Simulation summary

| Crystal | Symmetry | System | Functional | Remark | Result |
|---|---|---|---|---|---|
| wadsleyite (Mg2SiO4) | Imma | Pt substituting for Si, 1 in 8 | DFT-PBEsol | - | total spin magnetic moment of the cell 2 Bohr magnetons; maximum spin magnetic moment on a single atom 0.760 Bohr magnetons |
| CaMgTi2O6 | R3 | Ga dopant on a Mg site, site fraction 1/4 | HLE17 | - | total spin magnetic moment of the cell 1 Bohr magnetons; maximum spin magnetic moment on a single atom 0.177 Bohr magnetons |
| YClBr2 | C2/m | Te dopant on a Br site, site fraction 1/16 | rVV10 | - | total spin magnetic moment of the cell 1 Bohr magnetons; maximum spin magnetic moment on a single atom 0.580 Bohr magnetons |
| La6P3As2Bi | P-1 | neutral As vacancy, 36-atom cell | DFT (LDA) | doubtful | total spin magnetic moment of the cell 0.000 Bohr magnetons; maximum spin magnetic moment on a single atom 0.000 Bohr magnetons |
| CsLi2H3O3 | P21/m | P substituting for O (site 2 of 3), 16.7% P | DFT-PBEsol | - | total spin magnetic moment of the cell 1 Bohr magnetons; maximum spin magnetic moment on a single atom 0.117 Bohr magnetons |
| wolframite-type magnesium molybdate | - | In dopant on a Mo site, site fraction 1/4 | r²SCAN+D3(BJ) | - | total spin magnetic moment of the cell 3 Bohr magnetons; maximum spin magnetic moment on a single atom 0.783 Bohr magnetons |
| Ti6O11Cl | Cm | close dopant pair | optPBE-vdW | doubtful | total spin magnetic moment of the cell 0.247 Bohr magnetons; maximum spin magnetic moment on a single atom 0.076 Bohr magnetons |
| NaScAs2O7 | C2 | neutral vacancy on the As sublattice, 33-atom host supercell | r²SCAN+D3(BJ) | - | total spin magnetic moment of the cell 1 Bohr magnetons; maximum spin magnetic moment on a single atom 0.377 Bohr magnetons |
| alpha′-gallium(III) sulfide | Cc | Rh dopant on a Ga site (site 2 of 2), site fraction 1/12 | DFT-PBEsol | - | total spin magnetic moment of the cell 2 Bohr magnetons; maximum spin magnetic moment on a single atom 0.794 Bohr magnetons |
| Cs2SeF4Cl2 | I4/m | S dopant on a Cl site, site fraction 1/8 | DFT (LDA) | - | total spin magnetic moment of the cell 1 Bohr magnetons; maximum spin magnetic moment on a single atom 0.327 Bohr magnetons |
| half-Heusler TiPtGe | F-43m | Cr dopant on a Ti site, site fraction 1/8 | rev-vdW-DF2 | - | total spin magnetic moment of the cell 2 Bohr magnetons; maximum spin magnetic moment on a single atom 2.478 Bohr magnetons |
| chalcostibite copper antimony disulfide | - | Ti dopant on a Cu site, 25% Ti-doped | r²SCAN+D3(BJ)-ATM | doubtful | total spin magnetic moment of the cell 0.417 Bohr magnetons; maximum spin magnetic moment on a single atom 0.291 Bohr magnetons |
| Rb5AuO2Po | P4/mmm | neutral vacancy on the Rb sublattice (10-fold site), 36-atom host supercell | vdW-DF-cx | - | total spin magnetic moment of the cell 1 Bohr magnetons; maximum spin magnetic moment on a single atom 0.117 Bohr magnetons |
| BaVO3Cl | Pnma | N dopant on an O site (2-fold site), site fraction 1/24 | r²SCAN+D3(BJ)-ATM | - | total spin magnetic moment of the cell 1 Bohr magnetons; maximum spin magnetic moment on a single atom 0.530 Bohr magnetons |
| monoclinic arsenic telluride | - | Ta dopant on an As site (6-fold site), site fraction 1/12 | B3PW91 | doubtful: the k-mesh, or the interpolation on it, may be too coarse | total spin magnetic moment of the cell 2 Bohr magnetons; maximum spin magnetic moment on a single atom 0.934 Bohr magnetons |
| NaH3O2 | Pbca | neutral H vacancy (site 3 of 3), 48-atom cell | DFT (LDA) | - | total spin magnetic moment of the cell 1.002 Bohr magnetons |